First-principles data

Calculations on CoGa2O4 (Imma) with r2SCAN+U yield a mean net atomic charge of Co from Bader analysis of 1.39 e, a mean net atomic charge of Ga from Bader analysis of 1.97 e and a mean net atomic charge of O from Bader analysis of -1.33 e.